Within HSE06-D3(BJ)//r2SCAN+rVV10, the reaction O-H* + MoCl5 → O-MoCl4* + HCl at a full inhibitor layer of pivalic acid (bound by tBuCOOH + OH* → C5H9O2* + H2O; 3.6 per nm²), less one molecule per cell, on OH-terminated amorphous Al$_{2}$O$_{3}$ (7.2 OH nm⁻²) (simulation cell cross-section 1.11 nm²) (remark: not checked against measurements; from a constrained structure, not a true saddle; one patch of a glass that a learned potential made; the slab has a lower form; the true top may be higher) is found to have a transition-state energy (relative to the separated reactants) of 0.18 eV, an activation barrier (from the adsorbed state) of 1.13 eV and a shift of the transition-state energy by the inhibitor (inhibited less uninhibited surface, each at its best site) of 1.63 eV. Within optB88-vdW//r2SCAN+rVV10, the reaction [C2H3O2]* + Hf(MeCp)2Me(OMe) → Me* + [C2H3O2]Hf(MeCp)2(OMe)* (Hf(MeCp)2Me(OMe) = methoxo(methyl)bis(methylcyclopentadienyl)hafnium) at a full inhibitor layer of acetic acid (bound by AcOH + OH* → C2H3O2* + H2O; 6.7 per nm²), less one molecule per cell, on OH-terminated amorphous HfO$_{2}$ (6.7 OH nm⁻²) (simulation cell cross-section 1.19 nm²) (remark: not checked against measurements; one patch of a glass that a learned potential made) is found to have a transition-state energy (relative to the separated reactants) of 0.70 eV, an activation barrier (from the adsorbed state) of 1.74 eV and a reaction energy (from the separated reactants to the adsorbed products) of 0.27 eV. The reaction Hf(NMe2)4 → Hf(NMe2)3* + NMe2* (Hf(NMe2)4 = tetrakis(dimethylamido)hafnium) at a full inhibitor layer of acetylacetone (enol) (bound by Hacac → C5H7O2* + ½ H2; 2.5 per nm²) on clean Ru(0001) surface (simulation cell cross-section 1.57 nm²) was studied in rev-vdW-DF2//r2SCAN+rVV10 (remark: not checked against measurements; from a constrained structure, not a true saddle; the inhibitors move aside, over an unknown barrier), where its transition-state energy (relative to the separated reactants) equals 0.86 eV, its activation barrier (from the adsorbed state) equals 1.69 eV and its shift of the transition-state energy by the inhibitor (inhibited less uninhibited surface, each at its best site) equals 3.42 eV. Within rev-vdW-DF2//r2SCAN+rVV10, the reaction [C2H2N3]* + MoCl5 → Cl* + [C2H2N3]MoCl4 at a full inhibitor layer of 1,2,4-triazole (bound by triazole + OH* → C2H2N3* + H2O; 3.4 per nm²) on OH-terminated amorphous SiO$_{2}$ (4.1 OH nm⁻²) (simulation cell cross-section 1.45 nm²) (remark: not checked against measurements; one patch of a glass that a learned potential made; the slab has a lower form) is found to have a transition-state energy (relative to the separated reactants) of -0.12 eV, an activation barrier (from the adsorbed state) of 1.22 eV, a reaction energy (from the separated reactants to the adsorbed products) of -0.45 eV and a reaction energy (from the separated reactants to the separated products) of 0.26 eV. The reaction Ru(tmm)(CO)3 → Ru(tmm)(CO)2* + CO (Ru(tmm)(CO)3 = tricarbonyl(trimethylenemethane)ruthenium) at a full inhibitor layer of benzotriazole (bound by benzotriazole + NH2* → C6H4N3* + NH3; 3.4 per nm²), less one molecule per cell, on amorphous Si3N4 with 4.3 NH2 and 4.3 NH per nm² (1.16 nm² cell) was studied in rev-vdW-DF2//r2SCAN+rVV10 (remark: not checked against measurements; an unconfirmed saddle; its edge-sharing tetrahedra may be unusually reactive; one patch of a glass that a learned potential made; the slab has a lower form), where its transition-state energy (relative to the separated reactants) equals 1.33 eV, its activation barrier (from the adsorbed state) equals 1.94 eV and its shift of the transition-state energy by the inhibitor (inhibited less uninhibited surface, each at its best site) equals 0.34 eV. Within rev-vdW-DF2//r2SCAN+rVV10, the reaction WF6 → WF5* + F* at a full inhibitor layer of aniline (bound by aniline → C6H6N* + ½ H2; 4.5 per nm²), less one molecule per cell, on clean TiN(100) (simulation cell cross-section 1.78 nm²) (remark: not checked against measurements; the top may be a constrained point on the way into the layer) is found to have a transition-state energy (relative to the separated reactants) of -0.33 eV and a shift of the transition-state energy by the inhibitor (inhibited less uninhibited surface, each at its best site) of 2.03 eV. The reaction Hf(NMe2)4 → C8H23HfN4* + H* (by C-H scission; Hf(NMe2)4 = tetrakis(dimethylamido)hafnium) at a full inhibitor layer of hexamethyldisilazane (bound by SiMe3(NHSiMe3) → Si2C6H18N* + ½ H2; 2.0 per nm²), less one molecule per cell, on clean W(110) surface (simulation cell cross-section 1.48 nm²) was studied in r2SCAN+rVV10 (remark: not checked against measurements; other bonds change too), where its transition-state energy (relative to the separated reactants) equals -1.29 eV, its shift of the transition-state energy by the inhibitor (inhibited less uninhibited surface, each at its best site) equals 2.33 eV and its reaction energy (from the separated reactants to the adsorbed products) equals -2.54 eV.